| compound | space group | functional | result | experiment |
|---|---|---|---|---|
| Ga4AlSb5 | R3m | r²SCAN+rVV10 shifted to the HSE06 gap | theoretical excess of the optical onset over the energy gap 0.08 eV; direct absorption onset at α = 10 μm⁻¹ 2.09 eV; α_dir(589 nm) 11 per μm; limiting efficiency of a 0.5-micrometre-thick solar cell based on the direct absorption spectrum 27.9 % | - |
| rhombohedral indium oxide | - | r²SCAN shifted to the HSE06 gap | static refractive index n(0) 2.02; electronic part of the relative permittivity (ε_el) 4.07; n at 589 nm 2.08; optical birefringence (λ → ∞) 0.045; birefringence at a wavelength of 589 nm 0.046; direct absorption onset at α = 1 μm⁻¹ 3.12 eV | In2O3 (Ia-3): refractive index = 1.95 (at 1250 nm); In2O3 (bixbyite, Ia-3): electronic permittivity = 4.6 |
| Zn2Cr4CN | P-3m1, trigonal | r²SCAN | G 104 GPa; Young's modulus 248 GPa; Poisson's ratio (μ) 0.20; ρ 6.58 g/cm^3; B 136 GPa; Ranganathan–Ostoja-Starzewski anisotropy index 0.03 | - |
| USr2Cs3Te6 | C2/m, monoclinic | r²SCAN+rVV10 | volume 42.2 Å3/atom | - |